Computed values

Task: estimate the transition-state theory on r2SCAN+rVV10 result for an isolated Ta adatom on Au(111) (remark: this method missed its lab check on barriers; the adatom is metastable, as it's lower once it enters or rearranges the surface; the prefactor is assumed, and may be tenfold off).
Answer: per-path rate constant for adatom exchange with a surface atom at 25 °C 8.9e+10 s⁻¹ and per-path rate constant for adatom exchange with a surface atom at 100 °C 2.6e+11 s⁻¹

Q: What does transition-state theory on RPBE with PBEsol's prefactor give for one Cu adatom on Cu(111) with substitutional Mo at x = 0.25 in the first atomic layer (remark: not checked against measurements; the added element's arrangement is assumed; the prefactor is assumed, and may be tenfold off)?
A: The per-path rate constant for adatom exchange with a surface atom at 25 °C is 9100 s⁻¹, the per-path rate constant for adatom exchange with a surface atom at 100 °C is 450000 s⁻¹, the per-path rate constant for adatom exchange with a surface atom at 250 °C is 3.8e+07 s⁻¹ and the per-path rate constant for adatom exchange with a surface atom at 400 °C is 4.5e+08 s⁻¹.